First-principles data

Task: estimate the LAK + Boltzmann transport with a constant relaxation time result for Lu2Pd2Pb [P4/mbm, #127] (r2SCAN structure) (remark: the same calculation in r2SCAN missed its lab check on Hall coefficients for a constant mean free path).
Answer: weak-field ordinary Hall coefficient at 295 K with the magnetic field along the a axis 1.66 ×10⁻¹⁰ m³/C, ordinary weak-field Hall coefficient at 295 K with the field along the c axis (negative for electron-like carriers) -0.984 ×10⁻¹⁰ m³/C and ordinary Hall coefficient R0 in the weak-field limit at 295 K, averaged over directions (negative for electron-like carriers) 0.781 ×10⁻¹⁰ m³/C

Task: estimate the LAK + Boltzmann transport with a constant relaxation time result for HfBe5 [P6/mmm] (r2SCAN structure) (remark: the same calculation in r2SCAN missed its lab check on Hall coefficients for a constant mean free path).
Answer: weak-field ordinary Hall coefficient at 295 K with the magnetic field along the a axis 6.26 ×10⁻¹⁰ m³/C, ordinary weak-field Hall coefficient at 295 K with the field along the c axis (negative for electron-like carriers) 8.65 ×10⁻¹⁰ m³/C and ordinary Hall coefficient R0 in the weak-field limit at 295 K, averaged over directions (negative for electron-like carriers) 7.06 ×10⁻¹⁰ m³/C

Task: estimate the LAK + Boltzmann transport with a constant mean free path result for LuAg2 [I4/mmm, #139] (r2SCAN structure) (remark: the same calculation in r2SCAN missed its lab check).
Answer: weak-field ordinary Hall coefficient at 295 K with the magnetic field along the a axis -2.36 ×10⁻¹⁰ m³/C, ordinary weak-field Hall coefficient at 295 K with the field along the c axis (negative for electron-like carriers) 3.15 ×10⁻¹⁰ m³/C and ordinary Hall coefficient R0 in the weak-field limit at 295 K, averaged over directions (negative for electron-like carriers) -0.525 ×10⁻¹⁰ m³/C

Task: estimate the r²SCAN with spin–orbit coupling + Boltzmann transport with a constant relaxation time result for Re3Ge7 [Cmcm, #63] (r2SCAN structure, axes a < b < c) (remark: the same calculation in r2SCAN missed its lab check on Hall coefficients for a constant mean free path; so anisotropic that a polycrystal's value can lie far from the mean).
Answer: weak-field ordinary Hall coefficient at 295 K with the magnetic field along the a axis -52.7 ×10⁻¹⁰ m³/C, ordinary Hall coefficient for B ∥ b and ωcτ ≪ 1 at 295 K (RH < 0 for electrons) -14.2 ×10⁻¹⁰ m³/C, ordinary weak-field Hall coefficient at 295 K with the field along the c axis (negative for electron-like carriers) -6.30 ×10⁻¹⁰ m³/C and ordinary Hall coefficient R0 in the weak-field limit at 295 K, averaged over directions (negative for electron-like carriers) -24.4 ×10⁻¹⁰ m³/C

Task: estimate the r²SCAN + Boltzmann transport with a constant relaxation time result for LaRu2As2 [I4/mmm, #139] (r2SCAN structure) (remark: this method missed its lab check on Hall coefficients for a constant mean free path; so anisotropic that a polycrystal's value can lie far from the mean).
Answer: weak-field ordinary Hall coefficient at 295 K with the magnetic field along the a axis 2.30 ×10⁻¹⁰ m³/C, ordinary weak-field Hall coefficient at 295 K with the field along the c axis (negative for electron-like carriers) -4.96 ×10⁻¹⁰ m³/C and ordinary Hall coefficient R0 in the weak-field limit at 295 K, averaged over directions (negative for electron-like carriers) -0.120 ×10⁻¹⁰ m³/C

Task: estimate the PBEsol + Boltzmann transport with a constant relaxation time result for ZrIr [Cmcm, #63] (r2SCAN structure, axes a < c < b) (remark: the same calculation in r2SCAN missed its lab check on Hall coefficients for a constant mean free path; a component's sign depends on the scattering that is assumed; so anisotropic that a polycrystal's value can lie far from the mean).
Answer: weak-field ordinary Hall coefficient at 295 K with the magnetic field along the a axis 12.3 ×10⁻¹⁰ m³/C, ordinary Hall coefficient for B ∥ b and ωcτ ≪ 1 at 295 K (RH < 0 for electrons) -0.710 ×10⁻¹⁰ m³/C, ordinary weak-field Hall coefficient at 295 K with the field along the c axis (negative for electron-like carriers) 2.95 ×10⁻¹⁰ m³/C and ordinary Hall coefficient R0 in the weak-field limit at 295 K, averaged over directions (negative for electron-like carriers) 4.86 ×10⁻¹⁰ m³/C

Task: estimate the LAK + Boltzmann transport with a constant mean free path result for Hf2Ni2Sn [P42/mnm] (r2SCAN structure) (remark: the same calculation in r2SCAN missed its lab check; the mean Hall coefficient's sign depends on the scattering that is assumed).
Answer: weak-field ordinary Hall coefficient at 295 K with the magnetic field along the a axis -5.98 ×10⁻¹⁰ m³/C, ordinary weak-field Hall coefficient at 295 K with the field along the c axis (negative for electron-like carriers) 10.8 ×10⁻¹⁰ m³/C and ordinary Hall coefficient R0 in the weak-field limit at 295 K, averaged over directions (negative for electron-like carriers) -0.381 ×10⁻¹⁰ m³/C

Q: What does r²SCAN + Boltzmann transport with electron-phonon scattering give for Hf2Ge [I4/mcm, #140] (remark: this method missed its lab check on Hall coefficients for a constant mean free path; so anisotropic that a polycrystal's value can lie far from the mean)?
A: The weak-field ordinary Hall coefficient at 295 K with the magnetic field along the a axis is 3.41 ×10⁻¹⁰ m³/C, the ordinary weak-field Hall coefficient at 295 K with the field along the c axis (negative for electron-like carriers) is 23.6 ×10⁻¹⁰ m³/C, the ordinary Hall coefficient R0 in the weak-field limit at 295 K, averaged over directions (negative for electron-like carriers) is 10.1 ×10⁻¹⁰ m³/C and the Hall mobility μH limited by electron-phonon scattering (T = 295 K, from orientationally averaged quantities) is 43 cm²/(V s).

Task: estimate the PBEsol + Boltzmann transport with a constant relaxation time result for Na2In [C2221] (r2SCAN structure, axes a < c < b) (remark: the same calculation in r2SCAN missed its lab check on Hall coefficients for a constant mean free path; its Fermi surface is small, so slight doping could change this greatly).
Answer: weak-field ordinary Hall coefficient at 295 K with the magnetic field along the a axis -126 ×10⁻¹⁰ m³/C, ordinary Hall coefficient for B ∥ b and ωcτ ≪ 1 at 295 K (RH < 0 for electrons) -234 ×10⁻¹⁰ m³/C, ordinary weak-field Hall coefficient at 295 K with the field along the c axis (negative for electron-like carriers) -255 ×10⁻¹⁰ m³/C and ordinary Hall coefficient R0 in the weak-field limit at 295 K, averaged over directions (negative for electron-like carriers) -205 ×10⁻¹⁰ m³/C

Q: What does HSE06 + Boltzmann transport with a constant mean free path give for Li3Ga2 [R-3m] (r2SCAN structure) (remark: the same calculation in r2SCAN missed its lab check)?
A: The weak-field ordinary Hall coefficient at 295 K with the magnetic field along the a axis is 2.01 ×10⁻¹⁰ m³/C, the ordinary weak-field Hall coefficient at 295 K with the field along the c axis (negative for electron-like carriers) is 5.61 ×10⁻¹⁰ m³/C and the ordinary Hall coefficient R0 in the weak-field limit at 295 K, averaged over directions (negative for electron-like carriers) is 3.21 ×10⁻¹⁰ m³/C.

Task: estimate the r²SCAN + Boltzmann transport with a constant relaxation time result for La3Pt2 [R-3] (r2SCAN structure) (remark: this method missed its lab check on Hall coefficients for a constant mean free path; the mean Hall coefficient's sign depends on the scattering that is assumed).
Answer: weak-field ordinary Hall coefficient at 295 K with the magnetic field along the a axis 0.113 ×10⁻¹⁰ m³/C, ordinary weak-field Hall coefficient at 295 K with the field along the c axis (negative for electron-like carriers) 5.54 ×10⁻¹⁰ m³/C and ordinary Hall coefficient R0 in the weak-field limit at 295 K, averaged over directions (negative for electron-like carriers) 1.92 ×10⁻¹⁰ m³/C

Q: What does LAK + Boltzmann transport with a constant mean free path give for Re3P4 [C2/m, #12] (r2SCAN structure, axes b < c < a) (remark: the same calculation in r2SCAN missed its lab check; the mean Hall coefficient's sign depends on the scattering that is assumed; so anisotropic that a polycrystal's value can lie far from the mean)?
A: The ordinary Hall coefficient R0 in the weak-field limit at 295 K, averaged over directions (negative for electron-like carriers) is -0.595 ×10⁻¹⁰ m³/C.

Q: What does PBEsol + Boltzmann transport with a constant relaxation time give for CsCl-type LuRh (r2SCAN structure) (remark: the same calculation in r2SCAN missed its lab check on Hall coefficients for a constant mean free path; the mean Hall coefficient's sign depends on the scattering that is assumed)?
A: The weak-field ordinary Hall coefficient at 295 K is 1.51 ×10⁻¹⁰ m³/C.

Task: estimate the r²SCAN with spin–orbit coupling + Boltzmann transport with a constant relaxation time result for Y3Ni6Ga2 [Im-3m, #229] (r2SCAN structure) (remark: the same calculation in r2SCAN missed its lab check on Hall coefficients for a constant mean free path).
Answer: weak-field ordinary Hall coefficient at 295 K -8.54 ×10⁻¹⁰ m³/C

Q: What does PBEsol + Boltzmann transport with a constant relaxation time give for Sc3NiC4 [Immm] (r2SCAN structure, axes a < b < c) (remark: the same calculation in r2SCAN missed its lab check on Hall coefficients for a constant mean free path; the mean Hall coefficient's sign depends on the scattering that is assumed; so anisotropic that a polycrystal's value can lie far from the mean)?
A: The weak-field ordinary Hall coefficient at 295 K with the magnetic field along the a axis is 0.957 ×10⁻¹⁰ m³/C, the ordinary Hall coefficient for B ∥ b and ωcτ ≪ 1 at 295 K (RH < 0 for electrons) is 1.07 ×10⁻¹⁰ m³/C, the ordinary weak-field Hall coefficient at 295 K with the field along the c axis (negative for electron-like carriers) is 5.08 ×10⁻¹⁰ m³/C and the ordinary Hall coefficient R0 in the weak-field limit at 295 K, averaged over directions (negative for electron-like carriers) is 2.37 ×10⁻¹⁰ m³/C.

Task: estimate the HSE06 + Boltzmann transport with a constant relaxation time result for La4B2CI5 [C2/m, #12] (r2SCAN structure, axes b < c < a) (remark: the same calculation in r2SCAN missed its lab check on Hall coefficients for a constant mean free path; without dispersion, so weakly bound layers or chains may lie too far apart; a component's sign depends on the scattering that is assumed; so anisotropic that a polycrystal's value can lie far from the mean; numerically unsure, as it hardly conducts in one direction).
Answer: ordinary Hall coefficient R0 in the weak-field limit at 295 K, averaged over directions (negative for electron-like carriers) -198 ×10⁻¹⁰ m³/C

Q: What does HSE06 + Boltzmann transport with a constant relaxation time give for FeSi-type RhSn (r2SCAN structure) (remark: the same calculation in r2SCAN missed its lab check on Hall coefficients for a constant mean free path; the mean Hall coefficient's sign depends on the scattering that is assumed)?
A: The weak-field ordinary Hall coefficient at 295 K is 11.9 ×10⁻¹⁰ m³/C.

Task: estimate the r²SCAN with spin–orbit coupling + Boltzmann transport with a constant relaxation time result for Lu3Ni2Ge3 [Cmcm, #63] (r2SCAN structure, axes a < b < c) (remark: the same calculation in r2SCAN missed its lab check on Hall coefficients for a constant mean free path; so anisotropic that a polycrystal's value can lie far from the mean).
Answer: weak-field ordinary Hall coefficient at 295 K with the magnetic field along the a axis -6.11 ×10⁻¹⁰ m³/C, ordinary Hall coefficient for B ∥ b and ωcτ ≪ 1 at 295 K (RH < 0 for electrons) 6.00 ×10⁻¹⁰ m³/C, ordinary weak-field Hall coefficient at 295 K with the field along the c axis (negative for electron-like carriers) 11.8 ×10⁻¹⁰ m³/C and ordinary Hall coefficient R0 in the weak-field limit at 295 K, averaged over directions (negative for electron-like carriers) 3.91 ×10⁻¹⁰ m³/C

Q: What does PBEsol + Boltzmann transport with a constant relaxation time give for Ca5Au3 [I4/mcm, #140] (r2SCAN structure) (remark: the same calculation in r2SCAN missed its lab check on Hall coefficients for a constant mean free path; a component's sign depends on the scattering that is assumed)?
A: The weak-field ordinary Hall coefficient at 295 K with the magnetic field along the a axis is -11.2 ×10⁻¹⁰ m³/C, the ordinary weak-field Hall coefficient at 295 K with the field along the c axis (negative for electron-like carriers) is -0.158 ×10⁻¹⁰ m³/C and the ordinary Hall coefficient R0 in the weak-field limit at 295 K, averaged over directions (negative for electron-like carriers) is -7.50 ×10⁻¹⁰ m³/C.

Task: estimate the PBEsol + Boltzmann transport with a constant relaxation time result for SrAu2Al2 [P4/nmm, #129] (r2SCAN structure) (remark: the same calculation in r2SCAN missed its lab check on Hall coefficients for a constant mean free path; the mean Hall coefficient's sign depends on the scattering that is assumed; so anisotropic that a polycrystal's value can lie far from the mean).
Answer: weak-field ordinary Hall coefficient at 295 K with the magnetic field along the a axis -2.12 ×10⁻¹⁰ m³/C, ordinary weak-field Hall coefficient at 295 K with the field along the c axis (negative for electron-like carriers) -0.172 ×10⁻¹⁰ m³/C and ordinary Hall coefficient R0 in the weak-field limit at 295 K, averaged over directions (negative for electron-like carriers) -1.47 ×10⁻¹⁰ m³/C

Q: What does PBEsol + Boltzmann transport with a constant relaxation time give for pyrite-type platinum dibismuthide [Pa-3, #205] (r2SCAN structure) (remark: the same calculation in r2SCAN missed its lab check on Hall coefficients for a constant mean free path; without dispersion, so weakly bound layers or chains may lie too far apart; the mean Hall coefficient's sign depends on the scattering that is assumed)?
A: The weak-field ordinary Hall coefficient at 295 K is -1.24 ×10⁻¹⁰ m³/C.

Q: What does r²SCAN + Boltzmann transport with a constant relaxation time give for BaPb3 [R-3m, #166] (r2SCAN structure) (remark: this method missed its lab check on Hall coefficients for a constant mean free path; so anisotropic that a polycrystal's value can lie far from the mean)?
A: The weak-field ordinary Hall coefficient at 295 K with the magnetic field along the a axis is 2.56 ×10⁻¹⁰ m³/C, the ordinary weak-field Hall coefficient at 295 K with the field along the c axis (negative for electron-like carriers) is 1.46 ×10⁻¹⁰ m³/C and the ordinary Hall coefficient R0 in the weak-field limit at 295 K, averaged over directions (negative for electron-like carriers) is 2.19 ×10⁻¹⁰ m³/C.

Task: estimate the r²SCAN + Boltzmann transport with a constant mean free path result for PtPb3Bi [P4_2/mnm, #136] (r2SCAN structure) (remark: this method missed its lab check; without dispersion, so weakly bound layers or chains may lie too far apart; the mean Hall coefficient's sign depends on the scattering that is assumed; the bands' parts of the mean Hall coefficient nearly cancel, so unequal scattering could change even its sign).
Answer: weak-field ordinary Hall coefficient at 295 K with the magnetic field along the a axis 1.40 ×10⁻¹⁰ m³/C, ordinary weak-field Hall coefficient at 295 K with the field along the c axis (negative for electron-like carriers) -2.36 ×10⁻¹⁰ m³/C and ordinary Hall coefficient R0 in the weak-field limit at 295 K, averaged over directions (negative for electron-like carriers) 0.145 ×10⁻¹⁰ m³/C

Q: What does PBEsol + Boltzmann transport with a constant relaxation time give for Ca7Ni4Sn13 [P4/m] (r2SCAN structure) (remark: the same calculation in r2SCAN missed its lab check on Hall coefficients for a constant mean free path; so anisotropic that a polycrystal's value can lie far from the mean)?
A: The weak-field ordinary Hall coefficient at 295 K with the magnetic field along the a axis is 4.17 ×10⁻¹⁰ m³/C, the ordinary weak-field Hall coefficient at 295 K with the field along the c axis (negative for electron-like carriers) is 16.1 ×10⁻¹⁰ m³/C and the ordinary Hall coefficient R0 in the weak-field limit at 295 K, averaged over directions (negative for electron-like carriers) is 8.13 ×10⁻¹⁰ m³/C.